Computed values

Within r2SCAN meta-GGA, Nb on In's site in bixbyite In2O3 [Ia-3] (C2-symmetric In site, charge +2) is found to have a Nb-O bond length (2 nearest O atoms) of 1.95 angstrom, a spring constant along the Nb–O axis for each of the 2 nearest O atoms of 10.2 eV/Å², a 3rd to 4th shortest Nb–O interatomic distance of 1.96 angstrom, a radial force constant per pair for the 3rd to 4th shortest Nb–O distances of 9.4 eV/Å², a 5th to 6th shortest Nb–O interatomic distance of 2.16 angstrom and a radial spring constant between niobium and the 5th to 6th closest oxygen atoms of 1.9 eV/Å².
Within r2SCAN meta-GGA, a Nb substitutional on Hf (NbHf) in m-HfO₂ (in the q = +1 charge state) is found to have a Nb–O distance (7th nearest O atom) of 2.23 angstrom and a k_stretch(Nb–O) for the 7th nearest O of -1.3 eV/Å².
Within DFT (PBEsol), Nb on Mg's site in MgO [Fm-3m] (neutral, 3 unpaired electrons) is found to have a Nb-O bond length (6 nearest O atoms) of 2.20 angstrom and a spring constant along the Nb–O axis for each of the 6 nearest O atoms of 7.2 eV/Å².